DFT results

SrSbSe3 (R-3)
functional: PBE+D3(BJ)
harmonic mean of the directional hole effective masses: 1.215 mₑ

CdHg₃S₃Te (Pmm2)
functional: DFT-PBE
remark: doubtful: it includes the strain energy of another functional's geometry
E_form: -0.1 eV/atom

Pd₂Ni₂SiGe₃ (Pm)
functional: MACE-MPA-0 (machine-learned potential)
V/N: 15 Å3/atom

cubic PTO, started as Pmmm
functional: SevenNet-l3i5 (machine-learned potential)
energy relative to the I4/m phase: 35.72 meV/atom

PtF2 (P42/mnm)
functional: DFT-PBEsol
D_calc: 9.336 g/cm^3
average distance from each atom to its closest neighbor: 2.044 Å
lattice parameter a: 4.716 Å
lattice parameter c: 3.728 Å
average distance from the Pt site to its 6 nearest neighbors: 2.193 Å

SnSiO4 (Cc)
functional: DFT (LDA)
remark: doubtful: it includes the strain energy of another functional's geometry
E_form: -2.3 eV/atom

PbGe₂S₃ (P3̄m1)
functional: PET-MAD-S 1.6 (machine-learned potential)
E_form: -0.3 eV/atom

CoPd₂Ni (P4/mmm), +3% biaxial strain in the (110) plane, other dimensions held
functional: MACE-MPA-0 (machine-learned potential)
energy difference ΔE with respect to the unstrained lattice: 27.11 meV/atom
mean in-plane stress σ∥ (positive = tensile): 9.885 GPa